Simulation summary

HISS gives C on O's site in monoclinic ZrO2 (space group P21/c) (on the O site with 3 Zr neighbours at a mean 2.09 Å, net spin 1 μB at charge +5 and 0 μB at charge +4, in a metastable form at charge +4) (remark: it has rearranged away from the named sites; one charge is never the lowest (negative U); the host also self-traps holes; such values missed their lab check) a vertical emission energy if radiative (hole capture at charge +4) of 1.36 eV and a vertical photoionization energy (hole release from charge +5) of 5.13 eV.
DFT (PBEsol) gives the band of the bend of OH bonded to Si (mixed with the Si-O stretch of OH bonded to Si; motion of the slab's own bonds; one mode per cell) at the reacting site before the step O-H* + Ir(MeCp)(chd) → O-Ir(chd)* + MeCpH (chd = 1,3-cyclohexadiene) on alpha-cristobalite SiO2 (101) surface carrying 4.9 × 10¹⁴ single silanols/cm² (computational cell 1.6 nm² in area) (remark: not checked against measurements; rough, from few k-points) an infrared intensity (per cell, summed over both in-plane directions) of 97 km/mol.
transition-state theory on r2SCAN+rVV10 predicts that the etch step Cl2(g) → 2 Cl (together on the site's own Si), with the surface's Ge-Si (the named bond) and Si-Cl parted, and Ge-Cl formed (the first reaction of Cl2 near the Si-Ge back bond of (*Ge)(*Si)SiCl2; once the site has reacted with 1 Cl2) on Si0.5Ge0.5(100)-(2×1), with one Cl on each dimer atom (1.22 nm² cell) (remark: this method missed its lab check on barriers; a higher saddle may lie on the way; another bond may react more easily; includes the strain of a crowded layer; one random arrangement of the alloy) has a log10 of the rate of crossing the barrier in s⁻¹ (from the gas at 1 Torr, per free site, 25 °C) of -7.3, a log10 of the rate of crossing the barrier in s⁻¹ (from the gas at 1 Torr, per free site, 250 °C) of -3.1, a log10 of the rate of crossing the barrier in s⁻¹ (from the gas at 1 Torr, per free site, 600 °C) of -0.7, a log10 of the rate constant of crossing the barrier in s⁻¹ (from the adsorbed state, 25 °C) of -0.8 and a log10 of the rate constant of crossing the barrier in s⁻¹ (from the adsorbed state, 250 °C) of 4.5.
HSE06-D3(BJ)//r2SCAN+rVV10 gives the etch step (*Si)3SiCl + H2O(g) → (*Si)3Si(OH) + HCl(g) (H2O replacing Cl) on Si(111) surface with each topmost Si atom bonded to one Cl atom (simulation box with 1.15 nm² in-plane area) (remark: not checked against measurements) an adsorption energy before reaction (negative if bound) of -0.11 eV, a reaction energy (from the separated reactants to the separated products) of 0.21 eV, a reaction energy (from the separated reactants to the adsorbed products, before desorption) of -0.06 eV and a desorption energy of the gaseous product of 0.27 eV.
LAK on r2SCAN geometries gives an O atom (bonded to 1 In and 3 Zn; 2.80 Å from the defect) at an O vacancy holding one H (charge -1; as H on metal; the missing O was bonded to 1 In and 3 Zn; nearest metals Zn at 2.2 Å, Zn at 2.2 Å, Zn at 2.2 Å, In at 2.3 Å and Zn at 2.7 Å) in non-crystalline In-Zn oxide of metal composition In:Zn = 1:1 (remark: such values missed their lab check; a learned potential made the glass; it may ionize in a larger cell; metals trap two of the electrons, and in HSE06 such forms are almost never as stable as charge +1; the sign means little, as η is near 1) a quadrupole coupling C_Q of ¹⁷O of 2.52 MHz.
r2SCAN on HSE06 geometries predicts that the C-Ge pair (C_Al–Ge_Al) in alpha-Al2O3 (space group R-3c) (charge +1, spin 1/2, about C3 symmetry, nucleus: O with 4 Al at 1.84 to 1.97 Å, 2.57 Å from the atom with the most spin, mean of 3 alike) (remark: in a test radical the isotropic part was over 25% off the all-electron value) has an isotropic ¹⁷O hyperfine coupling a of -7.91 MHz and an axial ¹⁷O hyperfine coupling b (A∥ = a + 2b) of -2.98 MHz.
HSE06 on r2SCAN geometries gives an O atom (bonded to 3 Ga and 1 Zn; 3.07 Å from the defect) at an O vacancy holding one H (charge +1; as H on metal; the missing O was bonded to 1 Ga and 3 Zn; nearest metals Zn at 1.9 Å, Zn at 1.9 Å, Ga at 2.4 Å, Zn at 3.0 Å and Ga at 3.4 Å) in amorphous In-Ga-Zn oxide (In:Ga:Zn = 1:3:2) (remark: such values missed their lab check; a learned potential made the glass) a quadrupole coupling C_Q of ¹⁷O of 2.44 MHz.
LAK on r2SCAN geometries gives an O atom (bonded to 4 In; 3.85 Å from the defect) at interstitial H (charge -1; as H on metal; nearest metals In at 1.8 Å, In at 2.0 Å, In at 2.1 Å, Ga at 3.2 Å and In at 3.5 Å) in non-crystalline In-Ga oxide of metal composition In:Ga = 2:1 (remark: such values missed their lab check; a learned potential made the glass; usually not the lowest form at this charge) a quadrupole coupling C_Q of ¹⁷O of 2.16 MHz.
LAK + Landauer transport gives the junction of (111)-oriented fcc aluminum with (001)-oriented B20-phase CoSi (bottom layer named first, 15:5 surface-cell coincidence, residual strain ≤ 3%, close-packed rows at 3° to those of the preceding crystal) (remark: the same calculation in r2SCAN missed its lab check on sharp joins of pure metals; an idealized interface; sensitive to the cell, as the crystal has few channels) a specific resistance of 22.0 fΩ m², a mean electron reflection probability (incident from the lower Al) of 97.6 %, a mean electron reflection probability (incident from the upper CoSi) of 49.2 % and a Landauer conductance per area of 0.03344 ×10¹⁵ S/m².
harmonic transition-state theory on r2SCAN+rVV10//rev-vdW-DF2 predicts that the reaction AlH2(N(CH3)2)* → AlH(N(CH3)2)* + H* on Al-terminated D023-ZrAl3(110) (remark: the same calculation in rev-vdW-DF2 missed its lab check on barriers) has a log10 of the forward rate constant in s⁻¹ (200 °C) of 10.4, a log10 of the forward rate constant in s⁻¹ (300 °C) of 10.9, a log10 of the forward rate constant in s⁻¹ (400 °C) of 11.3, a log10 of the backward rate constant in s⁻¹ (300 °C, per site at unit coverages) of 11.8 and a log10 of the reaction probability per collision from the gas (300 °C) of 0.0.
r2SCAN meta-GGA gives an O vacancy filled by one H in amorphous Al-Sn-Zn oxide, Al:Sn:Zn atomic ratio 1:2:4 (one H–Zn bond (1.77 Å) and one H–Sn bond (1.93 Å), first O neighbour of H at 2.58 Å, defect in the -1 charge state) (remark: a learned potential made the glass; this method's wavenumbers just missed their lab check) a highest harmonic wavenumber of H of 1284 cm-1 and a Bader charge of H of -0.48 e.
HSE06 hybrid DFT gives F interstitial near the amorphous HfO2/amorphous In3GaZn2O8 interface (depth of 0.6 Å in amorphous HfO2 from interface 2, 1 Hf neighbor(s) in charge state +1, 2 Hf neighbor(s) in charge state -1) (remark: one site in one model; this method missed its lab check) an isotropic O-17 hyperfine coupling of the atom with the most spin (charge state 0) of -46.1 MHz.
HSE06 hybrid DFT gives the Ca-Ge pair (Ca_Al–Ge_Al) in wurtzite AlN (space group P63mc) (charge -1, spin 1/2, about C1 symmetry, nucleus: N with 3 Al at 1.86 to 1.87 Å and 1 Ge at 1.97 Å, 1.97 Å from the atom with the most spin) (remark: this charge is never the stable one) a net p spin on the atom (in its PAW sphere) of 0.092 electrons.
rev-vdW-DF2 gives H2* + Br* → HBr* + H* on the silicon-terminated (110) surface of Mo5Si3 (remark: this method missed its lab check; DFT didn't follow the whole path) an activation barrier from the separately adsorbed reactants of 1.52 eV.
r2SCAN meta-GGA predicts that the oxygen vacancy near the interface between HfO2 and Ga-terminated GaAs(001) (2.3 Å into the amorphous HfO2 from interface 2, the lower cation-terminated (001) face of GaAs against HfO2, at a site bonded to 3 Hf, Fermi level at the VBM of GaAs, against O2 molecules) (remark: one site in one model; the defect moves or rebonds away from this site; not converged with the cell's size; a lower structure may be missing; not checked against measurements) has a formation energy (charge +2) of 2.78 eV.
DFT-LDA gives wurtzite ZnO with Ce on 4.17% of the cation sites and compensating vacancies on 4.17% of the cation sites (stress-free, one quasi-random Zn44Ce2O48 cell) (remark: not checked against measurements) an electromechanical coupling kt² of 5.6 %.
DFT (PBEsol) gives zinc blende AlN with Be on 4.17% of the cation sites and Si on 4.17% of the cation sites (stress-free, one quasi-random Al44Be2Si2N48 cell) (remark: not checked against measurements) an energy relative to the wurtzite phase of 48.0 meV per formula unit.
DD-r2SCAN gives Al substituting for Ti (Al_Ti) in rutile TiO2 (total magnetization (μB): 1 for q = 0, 0 for q = -1) (remark: depends on the cell's size; from an extrapolated curve; such values missed their lab check) a relaxation energy (charge 0, from the geometry of charge -1) of 1.19 eV and a Huang Rhys factor (charge 0, from the geometry of charge -1) of 40.
LC-ωPBE-D3(BJ)/SMD//B3LYP-D4 gives the aqueous cleavage of the Si-O bond of Si(CH3)2-O in the ring Si(CH3)2O(SiH2O) (a cluster model of a low-k organosilicate) by water (helped by H3PO4) (explicit solvation by 3 further H2O, 1 mol dm⁻³ etchant, by an associative mechanism) (remark: this method missed its lab check; a structure keeps a stray imaginary mode) a Gibbs energy of the product complex relative to the separated reactants (25 °C) of -79.9 kJ/mol.
r2SCAN with a full core hole gives an O atom (neighbours Ga at 1.84 Å (which has 4 O), Zn at 1.92 Å (4 O), In at 2.07 Å (5 O)) in low-density a-InGaZnO4 (ρ = 5.53 g/cm³) (pristine, quenched model 8, 1 eV broadening, energies calibrated against the measured ZnO peak) (remark: such values missed their lab check; a learned potential made the glass) an onset of the O K-edge absorption (where the cross-section reaches 0.25 Mb) of 532.48 eV, a centroid of the O K-edge absorption (over 528 to 548 eV) of 538.43 eV and a peak energy of the O K-edge absorption (the only peak) of 535.0 eV.
DD-r2SCAN predicts that N substituting for O (N_O) in HfO2 (space group Pca21) (O site with 4 Hf ligands, mean bond length 2.18 Å, net spin moment 0 μB when the charge is +5 and 1 μB when it is +4, metastable geometry at charge +5) (remark: it has rearranged away from the named sites; a lower electronic state was found; one charge is never the lowest (negative U); an unsure charge correction; a lower structure may be missing; such values missed their lab check) has a relaxation energy (charge +5, from the geometry of charge +4) of 1.24 eV, a Huang Rhys factor (charge +5, from the geometry of charge +4) of 36, an effective phonon energy (charge +5, along the +5/+4 configuration coordinate) of 29 meV, a relaxation energy (charge +4, from the geometry of charge +5) of 1.49 eV, a Huang Rhys factor (charge +4, from the geometry of charge +5) of 42 and an effective phonon energy (charge +4, along the +5/+4 configuration coordinate) of 31 meV.
PBE0-D3(BJ)/SMD//B3LYP-D4 with 12 explicit outer waters predicts that the reduction [WOF2(OH)2]⁻ + H2O + H⁺ + e⁻ = [WF2(OH)3(H2O)]⁻ in aqueous solution (remark: the method's mean absolute error on like measurements is 0.19 V) has a standard reduction potential vs SHE of -1.02 V.
r2SCAN+rVV10 gives the reaction N(surface) + 3/2 F2(g) → 3 F(surface) + 1/2 N2(g) on GaN(10-10):F,H (one F per top Ga, one H per top N) with 1.0 N nm⁻² each swapped for 3 F (periodic surface cell, 0.99 nm² in area) (remark: not checked against measurements; a rebuilt layer, which a real surface needn't reach) a mean reaction energy (from zero up to this coverage) of -8.45 eV.
HISS gives the Ti-H pair (Ti_Si–H_i) in beta-Si3N4 (net spin moment: 0 μB for charge +1, 1 μB for charge 0, metastable defect configuration for charge 0) (remark: such values missed their lab check) a vertical emission energy if radiative (electron capture at charge +1) of 2.84 eV, a vertical photoionization energy (electron release from charge 0) of 4.61 eV, a vertical emission energy if radiative (hole capture at charge 0) of 2.02 eV and a vertical photoionization energy (hole release from charge +1) of 3.79 eV.